First-principles data

compound & space group & system & theory & result \\
\hline
Na$_{6}$PbI$_{8}$ (sodium lead iodide) & Fm$\bar{3}$m & - & r2SCAN+rVV10 shifted to the HSE06 gap & direct absorption onset at α = 10 μm⁻¹ 4.27 eV; α$_{direct}$ at λ = 589 nm 0.00 per μm; theoretical maximum power conversion efficiency of a 0.5 μm thick solar cell from direct absorption 0.0 % \\
Eu2I3Br & P3m1 & 151Eu Mössbauer spectrum & r2SCAN+rVV10 & average isomer shift relative to EuF$_{3}$ -13.4 mm/s \\
Rb$_{2}$LiCu$_{3}$F$_{12}$ (rubidium lithium copper fluoride) & R$\bar{3}$m & - & r2SCAN meta-GGA & hole effective mass in the ab plane 18 m₀; hole effective mass along the c axis 16 m₀ \\
Fr$_{2}$PdP (francium palladium phosphide) & Amm2 & - & r2SCAN+rVV10 & atomic volume 36 Å³/atom \\